1. tetragonal MgHg4S5 [No. 119]: PET-OMat-S (machine-learned potential) formation energy -0.38 eV per atom
2. tetragonal PtCuGa2 [No. 123]: DFT-PBEsol formation energy -0.32 eV per atom
3. tetragonal K2Na3I5 [No. 139]: DFT-PBEsol formation energy -1.48 eV per atom
4. orthorhombic W2S3Se [No. 26]: PBE+rVV10L (remark: doubtful: it includes the strain energy of another functional's geometry) formation energy -0.80 eV per atom
5. tetragonal TiSnO4 [No. 119]: MACE-MPA-0 (machine-learned potential) formation energy -2.44 eV per atom
6. NaCr8O13 [R-3]: PBE+U formation energy -2.21 eV per atom
7. Li4Rh2HgPb [R3m]: LAK (remark: doubtful: it includes the strain energy of another functional's geometry) formation energy -0.16 eV per atom
8. hexagonal WVS4 [No. 187]: DFT (LDA) (remark: doubtful: it includes the strain energy of another functional's geometry) formation energy -1.11 eV per atom